Task: estimate the HSE06 on r2SCAN+rVV10 geometries result for AlInSeTe2 monolayer (α-In2Se3 type, Te-Al-Se-In-Te bottom to top) (relaxed from a polar start, fourfold metal below and sixfold above) (remark: not checked against measurements).
Answer: perpendicular 2D polarization P_⊥ (positive from bottom to top) -10.14 pC/m and voltage of the top-side vacuum with respect to the bottom-side vacuum -1.145 V